According to MS2, Ca3Pb in Pm-3m, No. 221 (-2% biaxial strain in the (110) plane) has a calculated energy gap of 0.00 eV.
At the DFT (LDA) level, ordered Mg0.5Zn0.5O in R-3m, No. 166 shows a calculated energy gap of 2.60 eV. Measurements on Mg0.5Zn0.5O (alloy) find a band gap of 4.5 eV (film, metastable solid solution).